First-principles data

At the r2SCAN+U with independent particles and r2SCAN+U's gap, at 589 nm level, Cu3Mo2O8(OH)2 in P-1 shows a refractive-index anisotropy Δn at 589 nm (when below the direct energy gap) of 0.125 and an index of refraction at λ = 589 nm (if hν is below the direct bandgap) of 2.23. According to r2SCAN+U with independent particles and r2SCAN+U's gap, at 589 nm, rhombohedral Mg₂MnWO₆ in No. 146 has a refractive-index anisotropy Δn at 589 nm (when below the direct energy gap) of 0.081 and an index of refraction at λ = 589 nm (if hν is below the direct bandgap) of 2.29. At the r2SCAN with independent particles and HSE06's gap, at 589 nm level, monoclinic RbLaW₂O₈ in No. 12 shows a refractive-index anisotropy Δn at 589 nm (when below the direct energy gap) of 0.025 and an index of refraction at λ = 589 nm (if hν is below the direct bandgap) of 2.05. According to r2SCAN with independent particles and HSE06's gap, at 589 nm, monoclinic PdSe₂O₅ in No. 15 has a refractive-index anisotropy Δn at 589 nm (when below the direct energy gap) of 0.048 and an index of refraction at λ = 589 nm (if hν is below the direct bandgap) of 2.09. According to r2SCAN with independent particles and HSE06's gap, at 589 nm, ZrGeO4 in I41/a has a refractive-index anisotropy Δn at 589 nm (when below the direct energy gap) of 0.051 and an index of refraction at λ = 589 nm (if hν is below the direct bandgap) of 2.06. According to r2SCAN with independent particles and HSE06's gap, at 589 nm, MgSb2O6 in P42/mnm has a refractive-index anisotropy Δn at 589 nm (when below the direct energy gap) of 0.080 and an index of refraction at λ = 589 nm (if hν is below the direct bandgap) of 1.92. At the r2SCAN with independent particles and HSE06's gap, at 589 nm level, KYW2O8 in C2/m shows a refractive-index anisotropy Δn at 589 nm (when below the direct energy gap) of 0.019 and an index of refraction at λ = 589 nm (if hν is below the direct bandgap) of 2.08. At the r2SCAN with independent particles and HSE06's gap, at 589 nm level, orthorhombic Ba₂Sc₂O₅ in No. 55 shows a refractive-index anisotropy Δn at 589 nm (when below the direct energy gap) of 0.021 and an index of refraction at λ = 589 nm (if hν is below the direct bandgap) of 2.01.